{"formula": "CoNi6Sb", "sg": "P4/mmm", "case": "neutral nickel-on-cobalt antisite defect, pure-element reservoirs, 32-atom supercell", "xc": "PET-OMat-S (machine-learned potential)", "formation enthalpy [eV]": -0.1}